Calculated properties

Crystal; Case; Method; Remark; Result
OH-terminated m-HfO₂(-111) (terminal OH: 2.3 nm⁻², bridging OH: 2.3 nm⁻²); "surface Hf atom (bonded to 6 O, and to N of the adsorbate; 1.5 Å below the adsorbate-free surface's top heavy atom; one of 2 alike) beside intact adsorbed Al(NMe2)3, coverage = 0.76/nm2"; HSE06 ΔSCF on r2SCAN+rVV10 geometries; "its lab check passed, but had no case like this; its calibration, in a metal, may not carry over; less sure, as electrons probably drifted into a level that the hole pulls down; less sure for a transition metal in a compound"; core-level Hf 4f7/2 binding energy (from the vacuum level of the adsorbate-free surface, calibrated to one measured line) 21.40 eV
Si(100)-(2×1), with one Br on each dimer atom; one impact of a neutral 25 eV Kr atom, incident along the normal, aimed at a point 0.1 Å from the highest Si atom, on a line that passes 0.77 Å from Br 2.1 Å above the top and 0.10 Å from Si at the top, slab at 0 K, at the moment of the greatest force on the projectile; r2SCAN+rVV10 on r2SCAN geometries; "not checked against measurements; one trajectory, not a mean"; potential energy (relative to the slab at rest and the projectile far away) 11.47 eV
an NbOI2-type monolayer of NbOBr2; at +2% strain along the halogen-bridged axis with the other axis held, relaxed from a polar start; HSE06 on r2SCAN+rVV10 geometries; not checked against measurements; calculated band gap 1.7 eV
pristine (111) facet of Cu; ordered monolayer of the carboxylic acid C8H8O2 (R-COOH → RCOO* + ½ H2, R = benzyl); rev-vdW-DF2; this kind of calculation missed its lab check; packing density with the lowest energy per molecule (out of 3.64, 4.55 and 5.21) 4.55 molecules/nm²
germanium; substitutional Hg atom (HgGe), at the measured lattice, charge 0, spin 1, about C3v symmetry, nucleus: Ge with 4 Ge at 2.43 to 2.46 Å, 3.99 Å from the atom with the most spin, mean of 3 alike; HSE; "the ground state is unsure; probably depends on the cell's size; sensitive to the k-mesh; the isotropic part lacks core polarization"; "isotropic ⁷³Ge hyperfine coupling a -0.81 MHz; axial ⁷³Ge hyperfine coupling b (A∥ = a + 2b) -0.48 MHz"
3-layer stack of α-In2Se3-type In2S3 (fourfold side down) in AbBcA BaAcB AbBcA stacking; site letters run upward through the stack, cations lowercase and anions uppercase; r2SCAN+rVV10; rough, as the gap is nearly or fully closed; "spacing between the facing atomic planes of layers 1 and 2 (from the bottom) 2.997 Å; spacing between the facing atomic planes of layers 2 and 3 (from the bottom) 2.994 Å"
interstitial C defect in the near-interface region of a SiO₂/4H-SiC(1-100) stack; 0.6 Å into the amorphous SiO2 from interface 2, bonded to 1 C + 1 O at charge +2, bonded to 1 C + 2 Si at charge -2, Fermi level at the VBM of 4H-SiC, against graphite; r²SCAN; "one site in one model; not converged with the cell's size; not checked against measurements"; formation energy (charge -2) 7.91 eV
a-Si₂N₂O (1.7 NH₂ nm⁻², 3.4 OH nm⁻², 3.4 NH nm⁻²); etch step (*N)(*O)2Si(NH2) + HF(g) + NH3(g) → (*O)2SiF(NH2) + *NH + NH3(g) (HF breaking the Si-N back bond, with NH3 as the proton's relay), 1.18 nm² slab cell, reaction at the Si with starting bonds of 1.63 and 1.64 Å to O and 1.71 and 1.72 Å to N, of which the 1.72 Å one is cleaved; r2SCAN+rVV10; "not checked against measurements; a proton is already shared or passed in the adsorbed state; one patch of a glass that a learned potential made; one site of one small amorphous model; other bonds change too; the surface is metastable, as it has a lower form"; co-adsorption energy of both molecules before reaction (negative if bound) -1.73 eV